The reaction [C2H6N]* + RuCp2 → C5H5* + [C2H6N]Ru(C5H5) (RuCp2 = bis(cyclopentadienyl)ruthenium) at a full inhibitor layer of bis(dimethylamino)dimethylsilane (bound by SiMe2(NMe2)2 → SiC4H12N* + C2H6N*; 1.1 per nm²), less one molecule per cell, on bare TiN(100) (1.78 nm² cell, gas at 10 Pa) was studied in transition-state theory on r2SCAN+rVV10 (remark: not checked against measurements; from a constrained structure, not a true saddle; with estimated vibrations), where its log10 of the frequency factor for reaction of the adsorbed molecule in s⁻¹ at 250 °C equals 12.8 and its common logarithm of the forward reaction rate coefficient (per second, from the adsorbed state) at 250 °C equals -27.5.
The reaction nPrCOOH → C4H7O2* + H* (by O-H scission, opening one of the surface's Si-O bonds; nPrCOOH = butanoic acid) on methylated amorphous SiO2 (a model of SiOCH), with 2.8 Si-CH3 and 1.4 OH per nm² (1.45 nm² cell, gas at 10 Pa) was studied in transition-state theory on r2SCAN+rVV10 (remark: this method missed its lab check on sticking probabilities; one patch of a glass that a learned potential made; the slab may have a lower form; with estimated vibrations), where its log10 of the frequency factor for reaction of the adsorbed molecule in s⁻¹ at 250 °C equals 12.1 and its common logarithm of the forward reaction rate coefficient (per second, from the adsorbed state) at 250 °C equals -3.2.
Within transition-state theory on r2SCAN+rVV10, the reaction HCOOH → O2CH* + H* (by O-H scission, opening one of the surface's Si-N bonds) on amorphous Si3N4 with 4.3 NH2 and 4.3 NH per nm² (1.16 nm² cell, gas at 10 Pa) (remark: this method missed its lab check on sticking probabilities; its edge-sharing tetrahedra may be unusually reactive; one patch of a glass that a learned potential made; the saddle may be that of another motion; the slab has a lower form; with estimated vibrations) is found to have a log10 of the frequency factor for reaction of the adsorbed molecule in s⁻¹ at 250 °C of 13.5 and a common logarithm of the forward reaction rate coefficient (per second, from the adsorbed state) at 250 °C of 9.1.
The reaction Hf(NMe2)4 → Hf(NMe2)3* + NMe2* (Hf(NMe2)4 = tetrakis(dimethylamido)hafnium) at a full inhibitor layer of diethyl sulfide (bound by Et2S → C2H5S* + C2H5*; 2.7 per nm²), less one molecule per cell, on clean W(110) surface (cell footprint 1.48 nm², gas pressure set to 10 Pa) was studied in transition-state theory on r2SCAN+rVV10 (remark: not checked against measurements; from a constrained structure, not a true saddle; the inhibitors move aside, over an unknown barrier; the top may be a constrained point on the way into the layer; with estimated vibrations), where its log10 of the frequency factor for reaction of the adsorbed molecule in s⁻¹ at 250 °C equals 8.5 and its common logarithm of the forward reaction rate coefficient (per second, from the adsorbed state) at 250 °C equals 2.2.
Within transition-state theory on r2SCAN+rVV10, the reaction [C5H14NSi]* + Hf(OtBu)4 → OtBu* + [C5H14NSi]Hf(OtBu)3* (Hf(OtBu)4 = tetrakis(tert-butoxo)hafnium) at a full inhibitor layer of (dimethylamino)trimethylsilane (bound by SiMe3(NMe2) → SiC5H14N* + ½ H2; 1.9 per nm²) on clean Ru(0001) surface (cell footprint 1.57 nm², gas pressure set to 10 Pa) (remark: not checked against measurements; a structure isn't fully relaxed; from a constrained structure, not a true saddle; with estimated vibrations) is found to have a log10 of the frequency factor for reaction of the adsorbed molecule in s⁻¹ at 250 °C of 11.8 and a common logarithm of the forward reaction rate coefficient (per second, from the adsorbed state) at 250 °C of -12.5.